HSE06-D3(BJ)//r2SCAN+rVV10 run on non-crystalline SiO₂ with free OH at an areal density of 1.4 nm⁻², etch step (*O)3SiF + H2O(g) → (*O)2SiF(OH) + *OH (H2O breaking the Si-O back bond), attack on the 1.65 Å bond of the Si with pre-reaction bonds to F (1.58 Å) and O (1.63, 1.63, 1.65 Å), in a cell of 1.45 nm² (remark: one patch of a glass that a learned potential made; one site of one small amorphous model; the surface is metastable, as it has a lower form) finished: calculated gap of the thin slab with its surface states (before the step) = 6.94 eV, highest occupied level of the slab (before the step, relative to vacuum) = -8.98 eV, lowest unoccupied level of the slab (before the step, relative to vacuum) = -2.03 eV, calculated gap of the thin slab with its surface states (at the transition state) = 6.51 eV, calculated gap of the thin slab with its surface states (with the products adsorbed) = 6.92 eV